Computed values

Q: What does PBEsol give for a neutral N vacancy (site 3 of 8) in GaAl7N8 in Pm (32-atom cell)?
A: The mean radial shift ⟨Δr⟩ of the defect's first neighbours (negative if inward) is -0.023 Å and the largest atomic shift in the host crystal is 0.077 Å.

Q: What does r2SCAN give for a neutral Fe vacancy in rhombohedral BiFeO3 in R3c (30-atom cell)?
A: The mean radial shift ⟨Δr⟩ of the defect's first neighbours (negative if inward) is 0.188 Å and the largest atomic shift in the host crystal is 0.261 Å.

Q: What does PBEsol give for neutral antisite Cu on the Ni sublattice in Cu3Ni in Cmmm, no. 65 (32-atom supercell)?
A: The mean radial shift ⟨Δr⟩ of the defect's first neighbours (negative if inward) is 0.010 Å and the largest atomic shift in the host crystal is 0.014 Å.

Q: What does PBEsol give for a neutral Al vacancy in Al12Nb in Im-3, no. 204 (26-atom supercell)?
A: The mean radial shift ⟨Δr⟩ of the defect's first neighbours (negative if inward) is -0.010 Å and the largest atomic shift in the host crystal is 0.215 Å.

Q: What does PBE give for a neutral Tl vacancy in RbTl2Bi in I4/mmm (under -0.8% of biaxial strain in the (001) plane, 32-atom cell)?
A: The mean radial shift ⟨Δr⟩ of the defect's first neighbours (negative if inward) is -0.150 Å and the largest atomic shift in the host crystal is 0.430 Å.

Task: estimate the r2SCAN result for neutral antisite S on the Au sublattice (site 1 of 2) in SnAu2S3 in Cc, no. 9 (36-atom supercell).
Answer: mean radial shift ⟨Δr⟩ of the defect's first neighbours (negative if inward) -0.621 Å and largest atomic shift in the host crystal 1.646 Å

Task: estimate the PBEsol result for a neutral P vacancy in NbPS in Immm (30-atom cell).
Answer: mean radial shift ⟨Δr⟩ of the defect's first neighbours (negative if inward) -0.012 Å and largest atomic shift in the host crystal 0.222 Å

Q: What does r2SCAN give for a neutral P vacancy (site 2 of 2) in In4P2AsSb in R3m, no. 160 (32-atom supercell)?
A: The mean radial shift ⟨Δr⟩ of the defect's first neighbours (negative if inward) is -0.320 Å and the largest atomic shift in the host crystal is 1.208 Å.

Q: What does r²SCAN+rVV10 give for a neutral S vacancy (site 1 of 4) in 6R-TaS2 in R3m, no. 160 (24-atom supercell)?
A: The mean radial shift ⟨Δr⟩ of the defect's first neighbours (negative if inward) is 0.291 Å and the largest atomic shift in the host crystal is 0.325 Å.

Task: estimate the r2SCAN result for a neutral N vacancy in W2MoN3 in R32, no. 155 (24-atom supercell).
Answer: mean radial shift ⟨Δr⟩ of the defect's first neighbours (negative if inward) -0.031 Å and largest atomic shift in the host crystal 0.055 Å

Task: estimate the PBEsol result for a neutral N vacancy (next to 6 Li and 1 Mo) in MoWLi12N8 in P-4m2, no. 115 (44-atom supercell).
Answer: mean radial shift ⟨Δr⟩ of the defect's first neighbours (negative if inward) 0.095 Å and largest atomic shift in the host crystal 0.135 Å

Q: What does PBEsol give for a neutral O vacancy in TiSiN2O in Cc (40-atom cell)?
A: The mean radial shift ⟨Δr⟩ of the defect's first neighbours (negative if inward) is -0.217 Å and the largest atomic shift in the host crystal is 0.287 Å.